{"formula": "inverse spinel dicobalt titanate", "sg": "#74", "xc": "r2SCAN+U", "m_h* along a [m_0]": 1.0, "effective mass of holes in the c direction [m_0]": 1.2, "effective mass of holes in the b direction [m_0]": 1.2}
{"formula": "ScHf2Zr7", "sg": "Immm", "xc": "r2SCAN", "remark": "metallic, and in good metals electrons carry most of the heat", "B/G ratio": 2.07, "speed of longitudinal sound waves [km s⁻¹]": 4.50, "transverse elastic wave velocity v_t [km s⁻¹]": 2.44, "average sound velocity [km s⁻¹]": 2.72, "T_D [K]": 284, "theoretical minimum κ_L [W/(m K)]": 0.64}
{"formula": "AsO7P2", "sg": "#1", "xc": "r2SCAN+SOC", "SOC-corrected r2SCAN band gap [eV]": 3.17}
{"formula": "MoTaVW", "sg": "#216", "xc": "r2SCAN", "number of electrons in occupied 5d states per Ta atom": 4.1, "centre of gravity of the occupied Ta 5d states with respect to the Fermi energy [eV]": -2.06, "number of electrons in occupied 3d states per V atom": 3.9, "centre of gravity of the occupied V 3d states with respect to the Fermi energy [eV]": -1.35, "number of electrons in occupied 5d states per W atom": 5.0, "centre of gravity of the occupied W 5d states with respect to the Fermi energy [eV]": -2.32}
{"formula": "HTc2", "sg": "#164", "xc": "r2SCAN", "formation energy [eV atom⁻¹]": -0.09}
{"formula": "BeCl4CsLi", "sg": "#11", "xc": "r2SCAN+rVV10", "CBM effective mass [m_0]": 0.42}
{"formula": "SrFeO2Br", "sg": "C2/m", "xc": "r2SCAN+U shifted to the HSE06 gap", "refractive index (589 nm, nearly ⊥ ab plane)": 1.87, "refractive index for 589 nm light polarised at an angle of 44° to the b-axis": 1.99, "n(589 nm) at 44° from the a axis": 2.00}
{"formula": "BSCl", "sg": "Pnma", "xc": "r2SCAN+rVV10", "CBM effective mass [m_0]": 0.41}